{"compound": "Cd5HgS4Te2", "space_group": "P1", "method": "PBEsol", "heat of formation [eV atom⁻¹]": -0.5}
{"compound": "ordered In0.5Ga0.5P", "space_group": "R-3m", "method": "HSE06", "heat of formation [eV atom⁻¹]": -0.2}
{"compound": "Sr2ZrSnO6", "space_group": "Pm", "method": "SevenNet-0 (machine-learned potential)", "heat of formation [eV atom⁻¹]": -2.7}
{"compound": "HfNbCSi", "space_group": "Pmn21", "method": "r2SCAN", "remark": "doubtful: it includes the strain energy of another functional's geometry", "heat of formation [eV atom⁻¹]": -0.5}
{"compound": "CsNaCdTe2", "space_group": "I-4m2", "method": "PET-OMAD-S (machine-learned potential)", "heat of formation [eV atom⁻¹]": -0.8}
{"compound": "MnAsS4", "space_group": "C2/m", "method": "MS-PBEl", "remark": "doubtful: it includes the strain energy of another functional's geometry", "heat of formation [eV atom⁻¹]": -0.3}
{"compound": "VSbO5", "space_group": "C2/c", "method": "rSCAN", "remark": "doubtful: it includes the strain energy of another functional's geometry", "heat of formation [eV atom⁻¹]": -2.0}
{"compound": "SrPdSb", "space_group": "P63/mmc", "method": "r2SCAN+rVV10", "heat of formation [eV atom⁻¹]": -1.0}